According to r²SCAN, Mn5Fe (space group P-62m, #189) (+1.12% shear strain between [11-20] and [1-100]) has a lowest optical phonon frequency at Γ (imaginary shown as negative) of -125.8 1/cm.

According to r²SCAN, LiIrO2 (space group P-3m1) has a lowest optical phonon frequency at Γ (imaginary shown as negative) of -175.6 1/cm, an average high-frequency dielectric constant of 5.572, a mean long-wavelength refractive index of 2.361 and a signed birefringence (nε − nω) of -0.590.

According to GFN1-xTB (tight binding), Ga3AlNAs3 (space group Pm, #6) (+1% biaxial strain in the (001) plane) has a lowest optical phonon frequency at Γ (imaginary shown as negative) of 42.20 1/cm.

According to r²SCAN, YMg2SbO6 (space group R3) (on the lattice of YCd2SbO6) has a lowest optical phonon frequency at Γ (imaginary shown as negative) of 141.9 1/cm, an average high-frequency dielectric constant of 3.641, a mean long-wavelength refractive index of 1.908 and a signed birefringence (nε − nω) of -0.039.

At the EAM (force field) level, MoPt2-type WPt2 (+3% biaxial strain in the (001) plane, other dimensions held) shows a lowest optical phonon frequency at Γ (imaginary shown as negative) of 31.97 1/cm.

At the r²SCAN level, vacancy-ordered double perovskite Cs2PtBr6 (space group Fm-3m, #225) shows a lowest optical phonon frequency at Γ (imaginary shown as negative) of 42.94 1/cm, an average lattice thermal conductivity at 300 K of 0.433 W/m-K and a mean phonon thermal conductivity κph at 300 K, excluding phonon-isotope scattering of 0.433 W/m-K.

According to HISS, Rh3PtGa2 (space group P2/m, #10) has a lowest optical phonon frequency at Γ (imaginary shown as negative) of 71.68 1/cm.

According to HSE12, Ni3PdIn4 (space group Im-3m, #229) has a lowest optical phonon frequency at Γ (imaginary shown as negative) of 70.10 1/cm.